First-principles data

compound	system	method	remark	result
Si–O bond cleavage in Si(OH)F2-OSiH3 (SiO2 cluster model) by HF2⁻ and NH4⁺ in aqueous solution	explicit solvation by 3 extra waters, 1 molar etchant in preassociated form, associative channel	r²SCAN-D4/SMD//B3LYP-D4	this method missed its lab check	free energy of the adduct INT4 relative to the isolated reactants at 25 °C -3.7 kJ/mol; relative free energy ΔG of the Si–O bond-breaking transition state TS5 at 25 °C (separated reactants taken as zero) 2.7 kJ/mol; Gibbs free energy change from the separated reactants to the product complex at 25 °C -17.3 kJ/mol
β-Si3N4(0001) with surface densities of 6.0 nm⁻² OH and 6.0 nm⁻² NH, following replacement of 6.0 nm⁻² OH with F	in-plane supercell area: 1.50 nm2	HSE06//r²SCAN+rVV10	the starting surface has a lower form	E_vac(modified) − E_vac(unmodified), each relative to the potential deep in the slab -0.31 eV
cyclo[C(CH2CH3)(SiH2)CHCHCHCH]* decomposition to adsorbed ethylcyclopentadienyl and SiH2* over Si-terminated NiSi2(111)	-	rev-vdW-DF2	not checked against measurements	ΔE_rxn (species adsorbed separately) -0.06 eV
monoclinic zirconium oxide	migration of the ruthenium interstitial, path: the lowest for long-range travel along one line, charge +4	GGA-PBEsol	a rival form or path lies close; the supercell may bias an open shell's anisotropy; not checked against measurements	strain derivative of the migration barrier for biaxial strain in the (001) plane (tensile positive) -157 meV/%; strain coefficient of the migration energy under uniaxial tension along [100] 0 meV/%
HfO2:Y,Nb (6.25 and 6.25 cat%, respectively) in the monoclinic P21/c phase	+2% biaxial strain relative to the polar phase's (001) plane, lowest-energy orientation for this phase, one Hf28Y2Nb2O64 SQS cell	r²SCAN	not checked against measurements	pseudocubic short-axis length 5.137 Å; bpc (apc ≤ bpc ≤ cpc) 5.143 Å; largest of the three pseudocubic cell lengths 5.363 Å
SiGe (space group F-43m) doped with In to 1.5×10²¹ cm⁻³ (6.25% substitution of Si)	atomically ordered alloy, neutral dopants on a regular lattice, r2SCAN cell of the dopant-free crystal, SOC off	TASK on r²SCAN geometries	the same calculation in HSE06 missed its lab check	calculated Δ(EC − EV) of the pristine host with the same density p of jellium-compensated holes 0.035 eV; conductivity effective mass of the undoped host with an equal hole concentration in jellium 0.322 m_0; unscreened intraband plasma energy ħω_p of the undoped host cell charged with an equal number of holes in jellium 2.50 eV
amorphous InGaZnO4 of low density (5.53 g/cm³)	In atom (bonded to 4 O at 2.01 to 2.12 Å), defect-free, quenched sample 5	r²SCAN with semicore states	such values missed their lab check, which had only other elements; a learned potential made the glass	¹¹⁵In C_Q -289 MHz
gas-phase reaction BiBr3 → BiBr2 + Br	-	CCSD(T)//PBE0-D3(BJ)	not checked against measurements	bond dissociation enthalpy, ΔH_298 241.2 kJ/mol